{"formula": "monoclinic (P21/c) ZrO2 with Ca on 6.25% of the cation sites and compensating vacancies on 3.12% of the O sites", "case": "clamped to the polar phase's (001) plane at -2% biaxial strain, in its own lowest orientation, one quasi-random Zr30Ca2O62 cell", "xc": "r2SCAN+rVV10", "remark": "the monoclinic phase is strongly distorted", "effective coordination number of Ca": 5.9, "mean bond length at Ca sites [Å]": 2.251, "effective coordination number of Zr": 6.4, "mean bond length at Zr sites [Å]": 2.114, "effective coordination number of O": 3.3, "mean bond length at O sites [Å]": 2.122}
{"formula": "molybdenite (MoS2)", "sg": "P6_3/mmc", "case": "chlorine-on-sulfur substitution (Cl_S)", "xc": "DD-RSH-CAM", "remark": "this method missed its lab check", "(+/0) donor level above the valence band [eV]": 0.82, "(+/0) donor level below the conduction band [eV]": 0.65}